We ran Tersoff (force field) on ordered Si0.5Ge0.5 (space group P-6m2) and found that its mean atomic volume is 21.3 A^3/atom. We ran GLLB-SC on the lead cadmium fluoride PbCdF4 (space group P4/mmm) (uniaxial [110] strain of +3%) (remark: doubtful) and found that its direction-averaged hole mass mh (harmonic mean) is 2.493 m₀.